DFT results

Task: estimate the r²SCAN result for interstitial Ge in amorphous SiO2 (most stable site in each amorphous cell, cell-averaged) (remark: not checked against measurements; a learned potential made the glass).
Answer: (+2/+1) defect level above the top of the valence band 2.24 eV and (+1/0) defect level above the top of the valence band 2.93 eV

Task: estimate the HISS result for a Mn-on-La substitution (MnLa) in hexagonal lanthanum oxide (space group #164) (total spin moment of 2 μB in the +4 charge state and 1 μB in the +3 charge state) (remark: the spin is unsure; may be a broken-symmetry spin state; such values missed their lab check).
Answer: reorganization energy in charge state +4, from the optimized geometry of charge state +3 1.14 eV, Huang-Rhys parameter for charge state +4, from the relaxed geometry of charge state +3 45, ħΩ (charge +4, +4/+3 configuration coordinate) 21 meV, reorganization energy in charge state +3, from the optimized geometry of charge state +4 1.25 eV, Huang-Rhys parameter for charge state +3, from the relaxed geometry of charge state +4 45 and ħΩ (charge +3, +4/+3 configuration coordinate) 23 meV

Task: estimate the BEEF-vdW on rescaled rev-vdW-DF2 geometries result for the Si-terminated NbSi2(10-12) surface with one Si atom at 0.4 Å depth replaced by N (relaxed N position: off-site) (remark: the same calculation in rev-vdW-DF2 missed its lab check on pure metals).
Answer: substitution energy of N for Si (N referenced to gas-phase NH3 minus 3/2 H2, Si to solid Si) 1.09 eV and energy of segregation from the corresponding site 4.1 Å deep to this site (negative if favorable) -2.19 eV

Q: What does PBEsol on rescaled r2SCAN geometries (VASP) give for interstitial Na at the intrinsic stacking fault on (111) in AlP (space group F-43m) (charge +1, relative to its lowest site in the bulk on the polar fault's lower-energy side) (remark: not checked against measurements; uncertain by about 0.005 eV from the potential step across the fault)?
A: The site energy at 1.5 Å from the fault center toward the cation face, next to 3 P and 3 Al is -0.573 eV.

Q: What does HISS give for a defect pair of a Be-on-Al substitution and a vacant Al site (BeAl–VAl) in aluminum nitride (net magnetization 1 μB (q = +1), 0 μB (q = 0), metastable geometry for q = +1) (remark: the same atoms are lower as another defect; may be a broken-symmetry spin state; the spin is unsure)?
A: The mass-weighted structural difference ΔQ = (Σ mi ΔR_i²)^½ between charge states +1 and 0 is 2.06 amu^½ Å and the maximum ionic displacement between the +1 and 0 charge states is 0.46 Å.

Task: estimate the rev-vdW-DF2//r2SCAN+rVV10 result for the reaction C4H10O3P* + H2 → BuPO3H2 + H* at a full inhibitor layer of butylphosphonic acid (bound by BuPO3H2 → PC4H10O3* + ½ H2; 5.7 per nm²) on bare Ru(0001) (1.57 nm² cell) (remark: r2SCAN+rVV10 missed its lab check on layers' densities and losses).
Answer: transition-state energy relative to the separated reactants 0.70 eV, ΔE, separated reactants → adsorbed products 0.55 eV and ΔE, separated reactants → separated products, annealed surface 0.81 eV

Task: estimate the rev-vdW-DF2 result for the surface reaction AlH(CH3)2(ads) + RhCl(PF3)2(ads) → AlH(CH3)2Cl(ads) + Rh(PF3)2(ads) on Al/Rh-terminated RhAl(110) (remark: this method missed its lab check; a bond is so stretched that an adsorbate may be little more than its pieces; the barrier may be far too high, as the path may not begin at the reactant's lowest pose; only an estimate, as no saddle converged).
Answer: barrier height from the separately adsorbed reactants 1.50 eV

Task: estimate the transition-state theory on rev-vdW-DF2//r2SCAN+rVV10 result for the reaction Ru(tmm)(CO)3 → Ru(tmm)(CO)2* + CO* (Ru(tmm)(CO)3 = tricarbonyl(trimethylenemethane)ruthenium) at a full inhibitor layer of hexanethiol (bound by HexSH → C6H13S* + ½ H2; 6.1 per nm²) on clean Cu(111) (1.48 nm² slab cell, gas phase at 10 Pa) (remark: not checked against measurements; a surface atom is drawn up, over an unknown barrier; from a constrained structure, not a true saddle; the final products' energy is unknown; with estimated vibrations).
Answer: log10 of net reaction events per site per second at 150 °C, disregarding competing reactions -103.1, log10 of net reaction events per site per second at 250 °C, disregarding competing reactions -83.5 and log10 of net reaction events per site per second at 350 °C, disregarding competing reactions -70.2

Q: What does ωB97M-V//PBE0-D3(BJ) in PySCF give for the gas-phase reaction Ru(EtCp)Me(CO)2 → Ru(EtCp)(CO)2 + Me (remark: not checked against measurements)?
A: The BDE_298 is 236.1 kJ mol⁻¹.

Task: estimate the GGA-PBEsol result for the band of the Si-N stretch of NH2 bonded to Si (mixed with the motion of the slab's own bonds; wag of NH2 bonded to Si; 6 modes per cell) on a-Si3N4 surface model with NH2 and NH terminations (areal densities of 4.3 and 4.3 nm⁻², respectively) (cell area 1.2 nm²) (remark: not checked against measurements; one small patch, and a learned potential made the glass; rough, from few k-points).
Answer: sum of the two in-plane components of the infrared intensity per cell 450 km/mol

Q: What does optB88-vdW//rev-vdW-DF2 give for CH2CO* dissociation into CH2* and CO* on Mo(321) (remark: the same calculation in rev-vdW-DF2 missed its lab check)?
A: The reaction barrier measured from the adsorbed reactant is 0.80 eV and the saddle-point energy with respect to the gaseous reactant is -2.06 eV.

Task: estimate the PBE0-D3(BJ)//ωB97X-D3(BJ) result for the gas-phase dissociation Mo(O)EtCl → Mo(O)Et + Cl (remark: not checked against measurements; a ground state's spin is unsure).
Answer: BDE(0 K) 4.52 eV

Task: estimate the one-shot HSE06 on r2SCAN+rVV10 orbitals and geometries result for a free-standing (011) film of 10 cation layers cut from polar orthorhombic (Pca21) Hf0.5Zr0.5O2 (polar axis c, Hf and Zr in alternate planes, bare) (remark: not checked against measurements; includes the effect of the field from its faces' net charge; it may have no barrier to the lower form; only metastable).
Answer: surface excess energy per unit area relative to the parent crystal, averaged over both sides 1.807 J/m² and energy measured from that of the bulk P21/c monoclinic structure 488.8 meV per cation

Q: What does ωB97M-V//ωB97X-D3(BJ) give for the gas-phase dissociation VH3 → VH2 + H (remark: not checked against measurements)?
A: The BDE(0 K) is 2.20 eV.

Q: What does transition-state theory on r2SCAN+rVV10 give for a single Cu adatom at an A step (with a square microfacet) of Ir(111) (remark: this method missed its lab check on barriers)?
A: The adatom jump rate per path on the terrace at 25 °C is 2.9e+09 s⁻¹, the adatom jump rate per path on the terrace at 100 °C is 1.1e+10 s⁻¹ and the adatom jump rate per path on the terrace at 250 °C is 5.1e+10 s⁻¹.

Q: What does HSE give for a Si dangling bond (backed by two Si and one Ge, a model of the Pb1 centre) near the interface of SiO2 on Si0.75Ge0.25(001) strained to Si (1.0 Å into the Si0.75Ge0.25 from interface 1, total charge 0, reaction: Si• + HF → Si-F + H) (remark: one path at one site in one model; a route with other bond changes is lower; an end point may not be fully relaxed; more than one step, with one saddle converged; not checked against measurements)?
A: The ETS − EFS is 1.25 eV.

Q: What does r²SCAN give for an O vacancy near the interface of SiO2 on the polar faces of 4H-SiC (1.7 Å into the amorphous SiO2 from interface 2, the C face, (000-1), of 4H-SiC against SiO2, at a site bonded to 2 Si) (remark: one site in one model; one charge is only metastable; the same calculation in HSE06 missed its lab check)?
A: The -1/-2 CTL referenced to the 4H-SiC VBM is 3.02 eV.

Q: What does r2SCAN-D4//ωB97X-D3(BJ) give for the gas-phase electron-impact dissociative ionization SiBr2I2 + e⁻ → I⁺ + SiBr2I + 2e⁻ (remark: not checked against measurements)?
A: The 0 K thermochemical threshold energy is 13.15 eV.

Q: What does r2SCAN+rVV10 give for the reaction O-[C4H12NSi]* + HfCl4 → O-HfCl3* + [C4H12NSi]Cl* at a full inhibitor layer of bis(dimethylamino)dimethylsilane (bound by SiMe2(NMe2)2 + H* → SiC4H12N* + C2H7N; 2.0 per nm²) on amorphous TiO2 with 4.1 OH per 100 Å² of surface (1.46 nm² supercell) (remark: one patch of a glass that a learned potential made)?
A: The partial charge of the reacting O atom at the transition state from Bader analysis is -1.33 e, the partial charge of the reacting Si atom at the transition state from Bader analysis is 2.98 e, the partial charge of the reacting Hf atom at the transition state from Bader analysis is 2.54 e and the partial charge of the reacting Cl atom at the transition state from Bader analysis is -0.72 e.

Task: estimate the LDA on r2SCAN+rVV10 geometries result for the short-circuited Pd/BaTiO3/Pd heterostructure (tetragonal P4mm film, all layers (001)-oriented) (17 cation planes thick, ending in BaO, fcc Pd strained to fit the film, abrupt single-domain model) (remark: the same calculation in r2SCAN+rVV10 missed its lab check; includes any change in the interface's bonding).
Answer: ΔφBn on switching P from pointing toward the electrode to pointing away from it 0.28 eV

Task: estimate the r2SCAN+rVV10 result for monoclinic (P21/c) HfO2 with N on 3.12% of the anion sites and compensating vacancies on 1.56% of the O sites (stress-free, Hf32O61N2 cell).
Answer: effective coordination number of Hf 6.7, mean Hf bond length 2.126 Å, effective coordination number of N 3.8, mean N bond length 2.124 Å, effective coordination number of O 3.4 and mean O bond length 2.127 Å

Task: estimate the optB88-vdW//r2SCAN+rVV10 result for a full inhibitor layer of acetic acid (bound by AcOH + OH* → C2H3O2* + H2O) on amorphous SiO2 with 4.1 OH per 100 Å² of surface (1.45 nm² supercell, coverage of 3.4 molecules/nm²) (remark: r2SCAN+rVV10 missed its lab check on layers' densities and losses; one patch of a glass that a learned potential made; the slab has a lower form).
Answer: average energy change of the reaction per molecule 0.01 eV and ΔEr of re-attaching the weakest-held molecule 0.02 eV

Q: What does r2SCAN+rVV10 give for a free-standing (100) slab of polar orthorhombic (Pca21) ZrO2 with 8 cation layers (P ∥ c, 2 × (O → 2 F) per face, 26 Å² cell) (remark: not checked against measurements)?
A: The cation interlayer distance d_1,2, counted from the surface and averaged over the two sides of the slab is 2.662 Å, the cation interlayer distance d_2,3, counted from the surface and averaged over the two sides of the slab is 2.635 Å, the cation interlayer distance d_3,4, counted from the surface and averaged over the two sides of the slab is 2.635 Å and the cation interlayer distance d_4,5, counted from the surface and averaged over the two sides of the slab is 2.635 Å.

Q: What does HSE06 + Boltzmann transport with a constant mean free path give for Sc4NCl6 (space group Pbam) (r2SCAN structure, axes c < a < b) (remark: not checked against measurements)?
A: The transverse orbital magnetoresistance Δρ/ρ at Bλ = 100 T nm (averaged over three axes) is 1.2 %, the transverse orbital magnetoresistance Δρ/ρ at Bλ = 1000 T nm (averaged over three axes) is 44 %, the orbital LMR at B × MFP = 100 T nm (mean of three axes) is 1.7 % and the orbital LMR at B × MFP = 1000 T nm (mean of three axes) is 63 %.